First-principles data

- V3PdCu (I4mm): r²SCAN modulus of rigidity 56.3 GPa, modulus of elasticity 151 GPa, Poisson's ratio 0.34, density 7.99 g cm⁻³, bulk modulus 159 GPa, elastic anisotropy (universal index) 1.4
- Ba2AlS4 (P-1): r²SCAN+rVV10 elastic constant C44 23.7 GPa, elastic constant C55 21.6 GPa, elastic constant C66 18.1 GPa, elastic constant C14 -1.9 GPa, elastic constant C15 0.9 GPa, elastic constant C16 0.6 GPa
- Ag4ZnGa7 (P-3m1): r²SCAN (remark: metallic, and in good metals electrons carry most of the heat) B/G 4.22, speed of longitudinal sound waves 3.62 km/s, shear sound velocity 1.54 km/s, average sound velocity 1.74 km/s, Debye temperature 201 K, minimum lattice thermal conductivity κ_min 0.56 W m⁻¹ K⁻¹
- Ca3LaPt4 (P4/mmm): r²SCAN lightness (L*) 82, colour parameter a* -1, b* (CIELAB color) 11, chroma (C*ab) 11
- Ba2MnNbO6 (I4/mmm): r²SCAN+U calculated band gap 0.99 eV
- Ti2MnGa2 (P4/mbm): r²SCAN total magnetic moment per atom 0.34 μB per atom
- CsCrP2O7 (P2_1/c): r²SCAN+U total magnetic moment per atom 0.00 μB per atom
- Li5ThO5 (C2/m): r²SCAN net μ_spin (SOC) 0.72 μB per formula unit
- K3GdCl6 (P2_1/c): r²SCAN+rVV10 atomic volume 30.3 Å3/atom
- La2YAu2Zn2Si4 (Immm): r²SCAN unscreened Drude ħω_p 3.58 eV, minimum Drude plasma frequency over polarization directions 3.07 eV, lowest plasmon excitation energy 13.96 eV, fraction of incident sunlight absorbed by an opaque specimen 49 %, light transmittance τv of a 10 nm layer 27 %, hyperbolic bandwidth 0.00 eV
- YPdAs (P6_3/mmc): r²SCAN Y-site Vzz 0.31 ×10²¹ V/m², EFG asymmetry (Y) 0.00, As-site Vzz -5.99 ×10²¹ V/m², EFG asymmetry (As) 0.00, As NQCC (absolute value) 45.0 MHz, highest As NQR frequency 22.5 MHz
- Ba6Te3SI2 (C2/m): r²SCAN+rVV10 mean Ba Bader volume 30.2 Å³, mean Te Bader volume 54.0 Å³, mean S Bader volume 41.1 Å³, mean I Bader volume 50.9 Å³